DFT (r2SCAN) run on Ho6Lu2N7 (#225) finished: density = 10.56 g/cm³, energy above competing phases = 23 meV/atom, states at Fermi level = 0.15 per eV per atom
r2SCAN+U run on CrWO4 (Cmmm) finished: density = 7.78 g/cm³, energy above competing phases = -25 meV/atom